With DFT (r2SCAN), we obtain for CrBe2 Laves phase a calculated direct-gap volume deformation potential aV of 1.10 eV, a fractional change in magnetic moment per fractional change in volume of 1.30 and a bulk modulus under hydrostatic loading of 123 GPa.
With DFT (r2SCAN), we obtain for orthorhombic Ca2Au3Ga4 (Cmce) a plasma frequency ωp of 4.24 eV, a root mean square (RMS) electron velocity on the Fermi surface of 5.87 ×10⁵ m/s, a ρλ of 17.4 ×10⁻¹⁶ Ω m², a minimum plasma energy ħω_p of 3.62 eV, a maximum plasma frequency of 4.81 eV and a ρλ along the most favorable axis of 13.8 ×10⁻¹⁶ Ω m².